First-principles data

At the LAK on r²SCAN geometries level, an O atom (bonded to 1 In, 1 Ga and 1 Zn; to 2 In, 1 Ga and 1 Zn without the defect; 2.74 Å from the defect) at an O vacancy holding one H (charge +1; as H on metal; the missing O was bonded to 1 In, 2 Ga and 1 Zn; nearest metals Ga at 2.0 Å, Ga at 2.0 Å, Zn at 2.1 Å, In at 2.4 Å and Zn at 3.7 Å) in InGaZnO4 (amorphous, low density, 5.24 g/cm³) (remark: such values missed their lab check; a learned potential made the glass; the structure isn't a minimum in HSE06) shows a ¹⁷O quadrupole coupling C_Q (eQV_zz/h) of 4.24 MHz.